| formula | symmetry | case | functional | electron effective mass m* [m_e] |
|---|---|---|---|---|
| CsHF₂ | C2/m, #12 | - | r²SCAN | 0.58 |
| TiS3 | Cmcm | sheet, 3 layers | r²SCAN+D3(BJ) | 0.63 |